First-principles data

Crystal	Symmetry	Case	Theory	Remark	Length of the most stretched Mo–S bond at 17.5% shear strain [angstrom]	Length of the most stretched Mo–S bond at 21% shear strain [angstrom]	Length of the most stretched Mo–S bond at 24.5% shear strain [angstrom]
hexagonal MoS<sub>2</sub>	P6<sub>3</sub>/mmc, hexagonal	2H polytype, pure shear stress on the (10-10) plane in the [-12-10] direction	r2SCAN+rVV10	past the first instability in r2SCAN+rVV10	2.472	2.483	2.492